Computed values

Formula	Space group	Theory	Result
La₃RuZn₂	P4/mmm	TPSS	V/N 24.5 A^3/atom
ordered Al₀.₅In₀.₅As₀.₂₅Sb₀.₇₅	C2	CAM-B3LYP+SOC	calculated band gap Eg 3.18 eV